First-principles data

r2SCAN gives YRu2Zn3 (P6/mmm) a volume per atom of 16.4 Å³/atom. r2SCAN gives Hf₄ZrSnN₈ (Amm2) (-2.4% uniaxial strain along [010]) a volume per atom of 11.8 Å³/atom. MACE-MPA-0 (machine-learned potential) predicts that Cd₄Cu₂S₅O (C2/m) (at 2.5 GPa) has a volume per atom of 17.8 Å³/atom. r2SCAN+SOC predicts that Rb₃K₂LiSb₂ (R-3m) has a volume per atom of 39.8 Å³/atom.